PBE+D3 predicts that monoclinic ordered Mg$_{0.5}$Cd$_{0.5}$SeO$_{4}$ (C2/m) (remark: doubtful: it includes the strain energy of another functional's geometry) has a MgSeO$_{4}$–CdSeO$_{4}$ mixing energy (Cmcm endmembers as reference) of -4.537 meV/atom.